Calculated properties

VMnLiO$_4$ [#63] by r2SCAN+U → mean local plus induced spin moment per Mn atom 5 μ_B
BiSr$_4$As$_2$ [#122] by r2SCAN+rVV10 → optical dielectric constant (real part, 633 nm) 6.4, imaginary dielectric function ε$_2$(633 nm) 0.24
IrNiCaGe$_2$ [#119] by r²SCAN → average QTAIM atomic volume of Ca 13.2 Å^3, average QTAIM atomic volume of Ni 13.9 Å^3, average QTAIM atomic volume of Ir 22.5 Å^3, average QTAIM atomic volume of Ge 18.2 Å^3
InRhBaGe [#129] by HSE06 → computed E$_{gap}$ 0.00 eV